Simulation summary

compound; symmetry; case; method; result
RbMnO6I; P312; -; B3LYP; "calculated maximum bandgap in the neighbourhood of the Fermi energy 3.551 eV; calculated ε(lowest unoccupied) − ε(highest occupied) 3.551 eV; largest local magnetic moment (spin contribution) 2.856 μ_B"
CoNi5; P2/m; -; MACE-MPA-0 (machine-learned potential); atomic volume 10.9 Å³ per atom
Zr2TiS3Se3; -; free-standing 2D crystal; DFT (PBEsol); VBM depth below vacuum 5.58 eV
Rb3TaSe2Po2; Fmm2; (110) facet, 12.7 Å film; HSE12; electron affinity (EA) 2.85 eV
CoAuSn4; P4/mmm; (101) surface, 14.8 Å film; DFT (PBEsol); E_vac − EF 4.23 eV
ScGe; I41/amd; (001) facet, 10.0 Å film; DFT (r2SCAN); E_vac − EF 2.83 eV
NaMnSi2O6; C2/c; -; DFT (PBEsol); magnetic moment 0.40 μB/atom
Ti3TaCu2; P4/mmm; -; PET-OMat-S (machine-learned potential); atomic volume 15.6 Å³ per atom
Nb4Ru; P-1; -; r²SCAN+SOC; D(E) averaged from about 0.4 eV below to about 0.4 eV above EF 0.741 states/eV per atom
ScIn3S6; P21/m; -; DFT (r2SCAN); formation energy from the elements -1.07 eV per atom
Ti2Al; I4/mmm; neutral H_{i} center, 27-atom cell; DFT (r2SCAN); D(E) averaged from about 0.4 eV below to about 0.4 eV above EF 0.783 states/eV per atom
PuSb2; Cmce; (110) facet, 6.5 Å film; optPBE-vdW; E_vac − EF 4.11 eV
V2NbTa2C5; I4/mmm; (110) facet, 4.3 Å film; r²SCAN+SOC; E_vac − EF 3.46 eV
La3PtTe2; -; (100) slab, about 9 Å thick (on the ordered crystal's own axes); hybrid DFT (HSE06); calculated E_gap 0.00 eV
BaPtO3; P63mc; -; MACE-MPA-0 (machine-learned potential); atomic volume 16.5 Å³ per atom
Hf2TiN; Immm; (010) facet, 8.1 Å film; hybrid DFT (HSE06); D(E) averaged from about 0.2 eV below to about 0.2 eV above EF 0.489 states/eV per atom